Simulation summary

Q: What does RPBE//rev-vdW-DF2 give for Rh(111) with adsorbed CH3NH2 (remark: the same calculation in rev-vdW-DF2 missed its lab check)?
A: The adsorbate binding energy (negative = attractive) is -0.59 eV and the ΔEf (vs. CH4(g), NH3(g), H2(g)) is 0.57 eV.

Task: estimate the PW6B95-D3(BJ)//ωB97X-D3(BJ) result for the gas-phase reaction HfCl4 + cyclo[OSiH2OSiH2OSiH2OSiH2] → Hf(OSiH2OSiH2OSiH2OSiH2Cl)Cl3 (second reactant: a molecular model of a siloxane ring of four Si; surface modeled: silica) (remark: not checked against measurements; another of the model's groups binds in the highest saddle, which may lie too low).
Answer: ΔH‡(298 K) relative to separated reactants on the singlet surface 12.0 kJ/mol

Task: estimate the DFT (PBEsol) result for the band of the antisymmetric deformation of CH3 bonded to Si (2 modes per cell) at the reacting site after the step SiH3CH3(g) → SiH2CH3* + H* (at two bonded surface atoms (bare Si and bare Si)) on otherwise H-saturated Si(110) surface (supercell cross-section 1.3 nm²) (remark: the product may have lower forms).
Answer: intensity-weighted centroid of the harmonic frequencies 1376 cm-1

Q: What does r2SCAN + T-matrix and Boltzmann transport give for Pt at the Si position (Pt_Si) in 4H-SiC (4H structure, defect on Si_h with net charge -1 and 3 unpaired electrons, carrier scattering not included, mean over crystal directions) (remark: this method missed its lab check on dopants that give free carriers; the defect's scattering is probably a little low; leaves out scattering by the defect's spin or reorientation)?
A: The concentration of defects at which the phonon thermal conductivity at 300 K falls by 10% is 1.9e+18 per cm³ and the concentration of defects at which the phonon thermal conductivity at 300 K falls by 50% is 3.5e+19 per cm³.

Task: estimate the LDA on r2SCAN+rVV10 geometries result for a free-standing (11-20) film of 10 cation layers cut from wurtzite (P63mc) AlN (with 1 H2O taken up on each face per 27 Å² cell) (remark: not checked against measurements).
Answer: energy with respect to bulk wurtzite (P63mc) and gas-phase H2O at 0 K 126.7 meV per cation

Q: What does PBEsol at r2SCAN's lattice give for B on Ga's site next to a vacancy of Ga in zinc-blende GaAs in F-43m (charge -3, Cs symmetry, local vibrational mode: the 3rd highest of 3)?
A: The harmonic vibrational frequency (64-site supercell, single k-point) is 452 cm-1.

Task: estimate the rev-vdW-DF2//r2SCAN+rVV10 result for the reaction [C6H6N]* + TiCl4 → Cl* + [C6H6N]TiCl3 at a full inhibitor layer of aniline (bound by aniline → C6H6N* + ½ H2; 4.5 per nm²) on pristine (100) surface of TiN (simulation cell cross-section 1.78 nm²) (remark: not checked against measurements).
Answer: ΔE_rxn (separated reactants → separated products) 0.18 eV

Task: estimate the ωB97X-D3(BJ) result for gaseous CuH(vtms) (name: hydrido(vinyltrimethylsilane)copper).
Answer: zero-point vibrational energy 4.400 eV

Q: What does HSE06 on r2SCAN geometries give for an O atom (bonded to 2 Ga; 3.35 Å from the defect) at interstitial H (charge -1; as H on metal; nearest metals Ga at 1.6 Å, In at 2.4 Å, Zn at 2.9 Å, Ga at 2.9 Å and Ga at 3.0 Å) in amorphous mixed oxide of indium, gallium and zinc in the atomic proportions 1:3:6 (remark: such values missed their lab check; a learned potential made the glass; usually not the lowest form at this charge; the sign means little, as η is near 1)?
A: The nuclear quadrupole coupling constant C_Q of ¹⁷O is 5.23 MHz.

Task: estimate the r2SCAN meta-GGA result for substitutional hydrogen on an oxygen site (H_O) in amorphous Ga2O3 (Ga–H–Ga bridge in charge state -1, bonds of 1.60 and 2.13 Å, min. H···O separation 2.39 Å) (remark: a learned potential made the glass; this method's wavenumbers just missed their lab check).
Answer: highest-frequency H vibrational mode (harmonic) 1772 cm-1 and net atomic charge of H from Bader analysis -0.47 e

Task: estimate the CCSD(T)//ωB97X-D3(BJ) result for the gas-phase ion-pair formation e⁻ + SnCl(NMe2) → SnCl⁺ + NMe2⁻ + e⁻ (remark: not checked against measurements).
Answer: minimum energy thermochemically required for the reaction at 0 K 9.53 eV

Task: estimate the r2SCAN molecular dynamics result for one impact of a neutral 25 eV Ar atom on structurally rearranged model of a-Si3N4 with F and NH species (incident along the normal, aimed at a point 0.1 Å from the highest Si atom, on a line that passes 0.69 Å from F 0.6 Å above the top and 0.10 Å from Si 0.8 Å below the top, slab at 0 K, depths below the host's highest atom, negative above it) (remark: one trajectory, not a mean; a learned potential made the glass).
Answer: projectile nearest-neighbour distance after 1.2 fs 3.21 angstrom, projectile nearest-neighbour distance after 7.1 fs 2.58 angstrom, projectile nearest-neighbour distance after 13.1 fs 1.98 angstrom, projectile nearest-neighbour distance after 19.7 fs 1.61 angstrom, projectile nearest-neighbour distance after 29.1 fs 2.21 angstrom and projectile nearest-neighbour distance after 42.2 fs 2.06 angstrom